Calculated properties

| crystal | space group | case | functional | remark | result |
|---|---|---|---|---|---|
| ZrTaSi | Ima2 | - | DFT (PBEsol) | - | atomic volume 17.2 A^3/atom |
| InGaAl2N4 | P3m1 | - | DFT (PBEsol) | - | unit cell dimension a 3.227 angstrom; c-axis lattice parameter 10.56 angstrom; density ρ 5.138 g/cm3; average nearest-neighbor distance ⟨dNN⟩ 1.930 angstrom |
| C14 Laves phase Fe2Nb | - | - | MEAM (force field) | - | atomic volume 13.6 A^3/atom |
| TiAs (titanium arsenide) | P63/mmc, No. 194 | -1.5% uniaxial strain along [1-100], other dimensions held | DFT-LDA | - | density of electronic states g(E) within roughly 0.2 eV on either side of the Fermi level 0.394 states/eV per atom; energy difference ΔE with respect to the unstrained lattice 2.469 meV/atom; axial stress under uniaxial loading (tensile positive) -3.311 GPa |
| LaMn2Ge2 (lanthanum manganese germanide) | I4/mmm, No. 139 | +1.12% shear strain between [001] and [100] | DFT (PBE) | - | calculated Eg 0.00 eV |
| TiMoN2 (titanium molybdenum nitride) | P-6m2, No. 187 | -1% biaxial strain in the (0001) plane | CHGNet 0.3.0 (machine-learned potential) | - | energy difference ΔE with respect to the unstrained lattice 2.588 meV/atom; average in-plane stress (tensile positive) -4.733 GPa |
| MoSSe | - | nanosheet, on the lattice of GeSSe | r2SCAN meta-GGA | doubtful | E_vac − EF 5.46 eV |
| ordered Mg0.75Zn0.25Se | P-43m, No. 215 | on the lattice of ZnCd3Se4 | HSE06+D3(BJ) | - | calculated minimum direct band gap 2.792 eV |